Simulation summary

Q: What does the study of doping limits (r2SCAN, against HSE06's band edges) give for BaIn₂O₄ (Pnma, #62)?
A: The CBM energy minus n-type Fermi-level pinning energy is -0.26 eV and the lowest Fermi level attainable by p-type doping, referenced to the VBM is 1.03 eV.

Task: estimate the the study of doping limits (r2SCAN, against HSE06's band edges) result for RuP₃ (P1̄, #2).
Answer: CBM energy minus n-type Fermi-level pinning energy -0.70 eV and lowest Fermi level attainable by p-type doping, referenced to the VBM -0.31 eV

Q: What does the study of doping limits (r2SCAN, against HSE06's band edges) give for monoclinic strontium monoaluminate?
A: The CBM energy minus n-type Fermi-level pinning energy is -0.39 eV and the lowest Fermi level attainable by p-type doping, referenced to the VBM is 1.13 eV.

Task: estimate the the study of doping limits (r2SCAN+rVV10, against HSE06's band edges) result for ZnInAsSe (R3m, #160).
Answer: CBM energy minus n-type Fermi-level pinning energy -0.041 eV

Task: estimate the the study of doping limits (r2SCAN+rVV10, against HSE06's band edges) result for Ag2HgSiSe4 (I-42m).
Answer: CBM energy minus n-type Fermi-level pinning energy 0.25 eV

Q: What does the study of doping limits (r2SCAN+rVV10, against HSE06's band edges) give for Pr₃Si₂S₈Br (C2/c, #15)?
A: The CBM energy minus n-type Fermi-level pinning energy is 0.67 eV and the lowest Fermi level attainable by p-type doping, referenced to the VBM is 0.60 eV.

Task: estimate the the study of doping limits (r2SCAN, against HSE06's band edges) result for kesterite copper zinc tin sulphide.
Answer: CBM energy minus n-type Fermi-level pinning energy 0.47 eV and lowest Fermi level attainable by p-type doping, referenced to the VBM 0.21 eV

Q: What does the study of doping limits (r2SCAN, against HSE06's band edges) give for chalcopyrite copper aluminium disulphide?
A: The CBM energy minus n-type Fermi-level pinning energy is 1.48 eV, the lowest Fermi level attainable by p-type doping, referenced to the VBM is -0.28 eV and the lower of the n-type and p-type doping limits is -0.28 eV.

Task: estimate the the study of doping limits (r2SCAN+rVV10, against HSE06's band edges) result for InAlSe3 (P61).
Answer: CBM energy minus n-type Fermi-level pinning energy 0.16 eV and lowest Fermi level attainable by p-type doping, referenced to the VBM 0.48 eV

Q: What does the study of doping limits (r2SCAN, against HSE06's band edges) give for SrCu₂O₂ (I4₁/amd, #141)?
A: The CBM energy minus n-type Fermi-level pinning energy is 1.65 eV.

Task: estimate the the study of doping limits (r2SCAN+rVV10, against HSE06's band edges) result for In2Te5O13 (P-1).
Answer: CBM energy minus n-type Fermi-level pinning energy 1.47 eV and lowest Fermi level attainable by p-type doping, referenced to the VBM 1.46 eV

Q: What does the study of doping limits (r2SCAN+rVV10, against HSE06's band edges) give for Cu₂ZnSiTe₃S (Cm, #8)?
A: The CBM energy minus n-type Fermi-level pinning energy is 0.81 eV and the lowest Fermi level attainable by p-type doping, referenced to the VBM is -0.16 eV.

Q: What does the study of doping limits (r2SCAN, against HSE06's band edges) give for Ga₂GeO₅ (Pnnm, #58)?
A: The CBM energy minus n-type Fermi-level pinning energy is 0.35 eV and the lowest Fermi level attainable by p-type doping, referenced to the VBM is 2.22 eV.

Q: What does the study of doping limits (r2SCAN, against HSE06's band edges) give for In₂SnTe (I4̄2d, #122)?
A: The CBM energy minus n-type Fermi-level pinning energy is -0.53 eV, the lowest Fermi level attainable by p-type doping, referenced to the VBM is 0.11 eV and the larger of the doping-limit offsets E_C − E_lim(n) and E_lim(p) − E_V is 0.11 eV.

Q: What does the study of doping limits (r2SCAN, against HSE06's band edges) give for CuCd2GaTe4 (I-42m)?
A: The CBM energy minus n-type Fermi-level pinning energy is 0.37 eV and the lowest Fermi level attainable by p-type doping, referenced to the VBM is 0.23 eV.

Task: estimate the the study of doping limits (r2SCAN, against HSE06's band edges) result for Y₂ZrO₅ (Pnma, #62).
Answer: CBM energy minus n-type Fermi-level pinning energy -0.04 eV and lowest Fermi level attainable by p-type doping, referenced to the VBM 1.05 eV